{"formula": "β-Ga2O3", "sg": "C2/m", "case": "F on O's site next to Ti on Ga's site, charge +1, spin 1/2, on the O site with 3 Ga at a mean 1.91 Å and the Ga site with 6 O at a mean 2.00 Å, about C1 symmetry, nucleus: Ga with 4 O at 1.82 to 1.87 Å, 3.39 Å from the atom with the most spin", "xc": "r2SCAN on HSE06 geometries", "CQ(⁶⁹Ga) [MHz]": 16.2, "integrated spin magnetization in the atom's Voronoi volume [electrons]": 0.002}
{"formula": "amorphous GeS2", "case": "reaction Ge-S + HBr → Ge-Br + H-S of one molecule with one Ge-S bond, at one 2.35 Å bond picked for a low transition state, with the attacked Ge bonded to 2 S, and the leaving S to 2 Ge at an angle of 83° to the bond, with the molecule beside it, before it reacts", "xc": "r2SCAN+rVV10", "remark": "a learned potential made the glass", "atoms-in-molecules (AIM) charge on the Ge undergoing attack [e]": 0.88, "Bader charge on the leaving S atom [e]": -0.78, "partial charge (Bader) on the molecule's Br [e]": -0.20, "net atomic charge of the transferred H from Bader analysis [e]": 0.23}
{"formula": "β-Si3N4(0001) terminated with 6.0 NH2 and 6.0 NH groups per nm²", "case": "reaction N-TaCl4* + N2H4 → N-TaCl3(NHNH2)* + HCl (co-reactant's ligand exchange; following N-H* + TaCl5 → N-TaCl4* + HCl; the grafted Ta is bonded to one N of the surface; one surface proton has also moved), 1.50 nm² supercell", "xc": "RPBE//r2SCAN+rVV10", "remark": "not checked against measurements; other bonds change too", "reaction energy from separated reactants to separated products [eV]": 1.21, "ΔE_rxn from separated reactants to products still adsorbed on the surface [eV]": 0.81, "gaseous product desorption energy [eV]": 0.40}
{"formula": "monoclinic HfO2", "sg": "P21/c", "case": "Os on Hf's site, charge -3, spin 1/2, about C1 symmetry, nucleus: O with 1 Os at 1.97 Å and 2 Hf at 1.98 to 2.10 Å, 1.97 Å from the atom with the most spin", "xc": "DFT-HSE06", "remark": "this charge is never the stable one", "oxygen-17 hyperfine interaction tensor eigenvalue closest to zero [MHz]": 6.22, "principal component of A(¹⁷O) with the second-largest magnitude [MHz]": 8.32, "¹⁷O principal hyperfine coupling constant (largest in magnitude) [MHz]": -23.6, "core contribution to the ¹⁷O Fermi contact term [MHz]": 7.30}
{"formula": "HCOOH(a) → COOH(a) + H(a) on the Rh(111) surface with a preadsorbed fluorine density of 9.9 atoms/nm²", "case": "surface cell area 1.01 nm²", "xc": "rev-vdW-DF2", "remark": "this method missed its lab check on clean surfaces' barriers; the barrier may be too high, as the path starts above the reactants' lowest state; any barrier to entering the layer is left out", "ETS relative to the gas-phase reactant [eV]": -0.36}
{"formula": "the aqueous cleavage of the Si-N bond of Si(NH2)2(OH)-NHSiH3 (a cluster model of silicon nitride) by H3PO4", "case": "no further explicit waters, etchant at 1 mol/L, associative path", "xc": "r2SCAN-D4/SMD//B3LYP-D4", "remark": "this method missed its lab check; the change with temperature is unreliable; probably overstates the barrier, as another protonated group would leave first; ωB97M-V's Si-N barriers are far below those from measured etch rates", "log10 of the per-bond transition state theory rate in s⁻¹ at 80 °C in 1 M etchant": 6.5, "log10 of the per-bond transition state theory rate in s⁻¹ at 160 °C in 1 M etchant": 7.9}
{"formula": "Zr at the (11-22)[1-100] symmetric tilt grain boundary in hcp Ru", "case": "substituting for Ru 2.3 Å from the boundary plane, one solute atom per 0.95 nm²", "xc": "DFT-r2SCAN", "remark": "this method missed its lab check", "E_seg relative to a substitutional site in bulk Ru (negative if bound) [eV]": -0.17}
{"formula": "Ge(100)-(2×1):H,SH in which every dimer carries one SH and one H and every SH sits on the same side of the row", "case": "etch step (*Ge)2(*GeH)Ge(SH) + HCl(g) → (*Ge)(*GeH)GeCl(SH) + *GeH (HCl breaking the Ge-Ge back bond), site atom Ge initially bonded to S (2.26 Å) and three Ge (2.45, 2.46, 2.50 Å), 1.28 nm² supercell", "xc": "r2SCAN+rVV10", "zero-point energy correction to the activation barrier, relative to the adsorbed state [eV]": -0.08, "zero-point vibrational energy correction to the TS energy, with separated reactants as the zero of energy [eV]": -0.04, "ZPE correction to E_ads before reaction [eV]": 0.04, "ZPVE correction to ΔE_rxn (product relative to separated reactants) [eV]": 0.04}
{"formula": "amorphous In-Zn oxide (In:Zn = 5:1)", "case": "O atom (bonded to 3 In and 1 Zn; 2.79 Å from the defect) at an O vacancy holding one H (charge +1; as H on metal; the missing O was bonded to 4 In; nearest metals In at 2.1 Å, In at 2.2 Å, In at 2.2 Å, In at 2.4 Å and In at 3.8 Å)", "xc": "DFT-r2SCAN", "remark": "not checked against measurements; a learned potential made the glass; includes a lasting rearrangement of the glass; without the cell's charged background, about 0.2 eV higher per unit of positive charge; with the core hole its sign may differ", "initial-state O 1s binding energy relative to the average for oxygen in the defect-free film [eV]": 0.15, "initial-state contribution to the O 1s binding energy shift, referenced to the same atom with no defect present [eV]": -0.11}
{"formula": "(101) α-cristobalite SiO2 bearing 4.9 NH2 groups per nm²", "case": "etch step (*O)SiF3 + HF(g) + HF(g) → *OH + HF(g) + SiF4(g) (HF breaking the last Si-O back bond, with a second HF as the proton's relay; once the site has reacted with 2 HF), 1.63 nm² surface cell", "xc": "transition-state theory on r2SCAN+rVV10", "remark": "this method missed its lab check on barriers; a higher saddle may lie on the way; a lower path may exist; a proton is already shared or passed in the adsorbed state; other bonds change too; the surface is metastable, as it has a lower form", "decadic logarithm of the barrier-crossing rate constant in s⁻¹ from the adsorbed state at 25 °C": -15.5, "decadic logarithm of the barrier-crossing rate constant in s⁻¹ from the adsorbed state at 250 °C": -3.2, "decadic logarithm of the barrier-crossing rate constant in s⁻¹ from the adsorbed state at 600 °C": 3.4}
{"formula": "α-Al2O3", "sg": "R-3c", "case": "C on Al's site next to Hf on Al's site, charge +1, spin 1/2, about C3 symmetry, nucleus: O with 1 C at 1.39 Å and 3 Al at 1.96 to 2.21 Å, 1.39 Å from the atom with the most spin, mean of 3 alike", "xc": "PBEsol on HSE06 geometries", "remark": "this charge is never the stable one", "isotropic part of the ¹⁷O hyperfine tensor [MHz]": -32.1, "¹⁷O dipolar hyperfine coupling T (A∥ = a_iso + 2T) [MHz]": -12.3, "¹⁷O CQ [MHz]": -8.70, "integrated spin magnetization in the atom's Voronoi volume [electrons]": 0.070}
{"formula": "4H-SiC", "case": "pair made of H at an interstitial site and a Mg-for-Si substitution, quasi-cubic (k) Si site, total magnetic moment 2 μB for q = +1 and 1 μB for q = 0, metastable configuration for q = +1", "xc": "DD-r2SCAN", "remark": "such values missed their lab check", "luminescence band width at 0 K for capture of an electron by the defect with charge +1 [eV]": 0.32}
{"formula": "GaAs(110) slab, initially bare, with O surface coverage of 13.3 atoms per square nanometre", "case": "removal of one surface atom as AsO(g), 1.35 nm² surface cell", "xc": "HSE06//r2SCAN+rVV10", "remark": "not checked against measurements; a rebuilt layer, which a real surface needn't reach; an upper bound", "lowest-energy removal cost among the sites examined, any ligands taken off the surface [eV]": 4.77}
{"formula": "Ge-O bond scission by aqueous OH⁻ in GeF3-OSi(OH)3 (a model cluster for Ge silicate)", "case": "associative attack at 1 molar etchant, with 3 more water molecules included explicitly", "xc": "ωB97M-V/SMD//B3LYP-D4", "remark": "this method missed its lab check", "Gibbs free energy of the reactant complex relative to the separated reactants at 25 °C [kJ mol⁻¹]": -27.8, "Gibbs energy change from the separated reactants to the first intermediate (adduct) at 25 °C [kJ mol⁻¹]": -63.8, "free energy of intermediate 2 (an adduct) with respect to the isolated reactants at 25 °C [kJ mol⁻¹]": -138.0, "G_rel of the 3rd TS (Ge-O bond-forming step, T = 25 °C, zero at separated reactants) [kJ mol⁻¹]": -119.5, "Gibbs free energy change for forming the third intermediate (adduct) from the isolated reactants at 25 °C [kJ mol⁻¹]": -130.9, "ΔG(separated reactants → adduct Int4) at 25 °C [kJ mol⁻¹]": -98.4}
{"formula": "amorphous InGaZnO_x (In/Ga/Zn molar ratio 2/1/1)", "case": "O atom (bonded to 1 In and 2 Ga; 3.94 Å from the defect) at interstitial H (charge -1; as a hydroxyl; nearest metals Ga at 2.4 Å, In at 2.5 Å, Ga at 2.7 Å, Zn at 2.7 Å and In at 2.7 Å)", "xc": "LAK on r2SCAN geometries", "remark": "such values missed their lab check; a learned potential made the glass; metals trap two of the electrons, and in HSE06 such forms are almost never as stable as charge +1; includes a lasting rearrangement of the glass", "NQCC C_Q for ¹⁷O [MHz]": 5.92}
{"formula": "amorphous InGaZnO_x (In/Ga/Zn molar ratio 1/3/6)", "case": "Zn atom (neighbours O at 1.94, 1.97, 1.98, 2.16 and 2.37 Å; nearest metal Zn at 2.91 Å; 4.36 Å from the defect) at an O vacancy holding one H (charge 0; as H on metal; the missing O was bonded to 1 In, 1 Ga and 2 Zn; nearest metals Ga at 1.9 Å, Zn at 2.0 Å, Zn at 2.3 Å, In at 2.8 Å and Ga at 3.6 Å)", "xc": "LAK on r2SCAN geometries", "remark": "a learned potential made the glass; it may ionize in a larger cell; this form is never the stable one in HSE06", "atomic s spin population ρs in the PAW sphere [electrons]": 0.005, "l = 1 projected spin population in the atom's PAW augmentation sphere [electrons]": 0.005, "d-orbital spin population in the atom's PAW sphere [electrons]": 0.002}